| Formula | Symmetry | System | Method | Remark | Isotropic ¹⁴N hyperfine coupling a [MHz] | Axial ¹⁴N hyperfine coupling b (A∥ = a + 2b) [MHz] | Quadrupole coupling eQVzz/h of ¹⁴N [MHz] | Net spin on the atom (in its Voronoi cell) [electrons] |
|---|---|---|---|---|---|---|---|---|
| β-Si3N4 | P63/m | B on Si's site next to P on Si's site, charge -1, spin 1/2, about C1 symmetry, nucleus: N with 1 B at 1.60 Å, 1 P at 1.67 Å and 1 Si at 1.76 Å, 1.67 Å from the atom with the most spin | PBEsol on HSE06 geometries | this charge is never the stable one | 56.6 | 4.24 | -2.37 | 0.097 |